Simulation summary

C10H14O4Pt (P-1), -2.4% biaxial strain in the (001) plane, other dimensions held by HSE06+D3 → calculated E_g (direct) 3.694 eV, strain energy per atom 1.951 meV atom⁻¹, average in-plane normal stress (+ tensile, − compressive) -0.972 GPa
C2H6N10S2 (P-1), +1% biaxial strain parallel to (001) by HSE06+D3 → calculated E_g (direct) 3.480 eV, strain energy per atom 0.124 meV atom⁻¹, average in-plane normal stress (+ tensile, − compressive) 0.451 GPa
Ga6As3P2Sb (Cm), uniaxially strained by +2% along [001] by DFT (LDA) (remark: doubtful: the gap is so narrow that the bands may be crossed or inverted) → calculated E_g (direct) 0.197 eV
Zn2SnSe4 (zinc tin selenide) (I-42m) by DFT-r2SCAN → calculated E_g (direct) 1.496 eV
In5GaP4Sb2 (Cm), +1.6% biaxial strain in the (001) plane by DFT-r2SCAN (remark: doubtful: the gap is so narrow that the bands may be crossed or inverted) → calculated E_g (direct) 0.139 eV
Cs2TeO2F4 (I4/mmm), at 4 gigapascals by B3PW91 → calculated E_g (direct) 5.596 eV
Zr2HfS4Se2 (Cm), on the lattice of Zr2TiS4Se2 by r2SCAN+D3(BJ) → calculated E_g (direct) 1.089 eV
Cs2SnF6 (Fm-3m) by evGW@r2SCAN → calculated E_g (direct) 11.43 eV
ScRhH6 (scandium rhodium hydride) (R-3m) by DFT-HSE06 → calculated E_g (direct) 1.367 eV
C2N2O6S2 (C2/c), at 6 gigapascals by HISS → calculated E_g (direct) 6.003 eV
C3H12AlN (R3m), +3.6% biaxial strain parallel to (11-20) by DD-r2SCANH → calculated E_g (direct) 9.053 eV
krypton (Im-3m), at 1.5 gigapascals by PBEsol+D3(BJ) → calculated E_g (direct) 7.232 eV [measured: Kr (solid, Fm-3m) at ambient pressure: band gap 11.7 eV (from Wannier series limit, n=2 and 3 lines, optical exciton series)]
SbGaO2Se (P4mm), -1.5% biaxial strain parallel to (001) by r2SCAN0 → calculated E_g (direct) 3.575 eV, median energy of optical transitions 6.526 eV
InK2SbI6 (R3) by revM06 → calculated E_g (direct) 2.736 eV
ordered In0.25Al0.75P0.25As0.75 (Pmm2), uniaxially strained by -2.4% along [001] by DFT-PBEsol → calculated E_g (direct) 1.198 eV
xenon (Fm-3m), at 4 gigapascals by optB88-vdW → calculated E_g (direct) 6.479 eV [measured: Xe (solid, Fm-3m) at ambient pressure: band gap 9.28 eV (exciton absorption spectrum)]
Al7P6Sb (Cm), +1.5% axial strain along [010] at fixed cross-section by DFT-HSE06 → calculated E_g (direct) 1.336 eV
NaCl-type cadmium selenide, sheared by +1.8% between the [110] and [001] axes by HSEsol (remark: doubtful) → calculated E_g (direct) 1.819 eV [measured: unstrained CdSe (hexagonal, P63mc): band gap 1.74 eV]
PbCdF4 (lead cadmium fluoride) (P4/mmm) by DFT-HSE06 → calculated E_g (direct) 5.179 eV, hole effective mass m_h* harmonically averaged over directions 2.266 m_0
C12H12Cl4N2Ni (P-1) by r2SCAN+rVV10 → calculated E_g (direct) 0.770 eV
Pd3ZnO6 (Cmmm), -1.5% uniaxial strain along [010], other dimensions held by WC → calculated E_g (direct) 0.287 eV
PdCsC2N2Br (I4/mmm), at 4 gigapascals by DFT-r2SCAN → calculated E_g (direct) 0.654 eV
TeSe (P1), +1% axial strain along [100] at fixed cross-section by HSE06+D3 (remark: doubtful: the step to a band edge, which was taken from another method's bands, may not hold here) → calculated E_g (direct) 1.578 eV [measured: unstrained Se0.5Te0.5 (alloy, P3121): optical gap 0.75 eV (approximate, nominal composition, optical absorption)]
C8H2Cl4O4 (C2/m), at 6 gigapascals by evGW0@r2SCAN → calculated E_g (direct) 5.436 eV